- W (110), bare, reaction WF6 → WF5* + F* at a full inhibitor layer of butanethiol (bound by BuSH → C4H9S* + ½ H2; 6.1 per nm²), 1.48 nm² cell, gas at 10 Pa: transition-state theory on optB88-vdW//r²SCAN+rVV10 (remark: not checked against measurements; from a constrained structure, not a true saddle; its electronic state is in doubt; the inhibitors move aside, over an unknown barrier; the top may be a constrained point on the way into the layer; with estimated vibrations) log10 of the reaction probability per collision (400 °C) -21.7
- adsorbate-free (010) face of NiSi (Miller indices referred to the Pnma cell with b shortest), reaction [C4H9S]* + MoO2Cl2 → Cl* + [C4H9S]MoO2Cl at a full inhibitor layer of butanethiol (bound by BuSH → C4H9S* + H*; 4.4 per nm²), less one molecule per cell,, 1.13 nm² cell, gas at 10 Pa: transition-state theory on optB88-vdW//r²SCAN+rVV10 (remark: not checked against measurements; the reference layer relaxed to a lower form; the slab has a lower form; with estimated vibrations) log10 of the reaction probability per collision (400 °C) -1.7
- bare TiN(100), reaction RuO4 → RuO3* + O* at a full inhibitor layer of 3-hexyne (bound by hexyne → C6H9* + ½ H2; 2.8 per nm²), less one molecule per cell,, 1.78 nm² cell, gas at 10 Pa: transition-state theory on r²SCAN+rVV10 (remark: not checked against measurements; from a constrained structure, not a true saddle; its electronic state is in doubt; no saddle was found; with estimated vibrations) log10 of the reaction probability per collision (250 °C) 0.0
- a-SiO2 slab with 4.1 surface OH per nm², reaction O-H* + Ni(dmap)2 → O-Ni(dmap)* + Hdmap (Ni(dmap)2 = bis(1-dimethylamino-2-propoxo)nickel) at a full inhibitor layer of (dimethylamino)trimethylsilane (bound by SiMe3(NMe2) + H* → SiC3H9* + C2H7N; 2.8 per nm²), less one molecule per cell,, 1.45 nm² cell, gas at 10 Pa: transition-state theory on optB88-vdW//r²SCAN+rVV10 (remark: not checked against measurements; its electronic state is in doubt; no saddle was found; one patch of a glass that a learned potential made; the products lie above the transition state; the slab has a lower form; with estimated vibrations) log10 of the reaction probability per collision (250 °C) -4.0
- a-HfO2 slab with 6.7 surface OH per nm², reaction O-H* + GaCl3 → O-GaCl2* + HCl, 1.19 nm² cell, gas at 10 Pa: transition-state theory on r²SCAN+rVV10 (remark: this method missed its lab check on sticking probabilities; a lower path may exist; an upper limit; one patch of a glass that a learned potential made; the products lie above the transition state; the saddle covers only an earlier part of the step; with estimated vibrations) log10 of the reaction probability per collision (250 °C) 0.0
- Mo (110), bare, reaction Ta(NtBu)(NMe2)3 → C10H26N4Ta* + H* (by C-H scission; Ta(NtBu)(NMe2)3 = (tert-butylimido)tris(dimethylamido)tantalum) at a full inhibitor layer of butanethiol (bound by BuSH → C4H9S* + ½ H2; 5.9 per nm²), less one molecule per cell,, 1.54 nm² cell, gas at 10 Pa: transition-state theory on optB88-vdW//r²SCAN+rVV10 (remark: not checked against measurements; from a constrained structure, not a true saddle; with estimated vibrations) log10 of the reaction probability per collision (250 °C) -37.1
- bare NiAl(110), reaction [C6H6N]* + HfCl4 → Cl* + [C6H6N]HfCl3 at a full inhibitor layer of aniline (bound by aniline → C6H6N* + ½ H2; 4.3 per nm²), less one molecule per cell,, 0.92 nm² cell, gas at 10 Pa: transition-state theory on rev-vdW-DF2//r²SCAN+rVV10 (remark: not checked against measurements; from a constrained structure, not a true saddle; with estimated vibrations) log10 of the reaction probability per collision (250 °C) -4.4
- bare Ru(0001), reaction RuO4 → RuO3* + O* at a full inhibitor layer of ethanethiol (bound by EtSH → C2H5S* + ½ H2; 6.3 per nm²), 1.57 nm² cell, gas at 10 Pa: transition-state theory on optB88-vdW//r²SCAN+rVV10 (remark: not checked against measurements; each molecule is taken to wait as the bound ion; from a constrained structure, not a true saddle; the inhibitors move aside, over an unknown barrier; the rate leaves out the wait in a deeper state, so may be far too fast; the top may be a constrained point on the way into the layer; with estimated vibrations) log10 of the reaction probability per collision (250 °C) -1.5